Simulation summary

| crystal | symmetry | theory | ΔHf [eV atom⁻¹] | experiment |
|---|---|---|---|---|
| W2B | I4/m | r2SCAN | -0.3 | W2B (I4/mcm): formation enthalpy = -87 kJ/mol (single crystal) |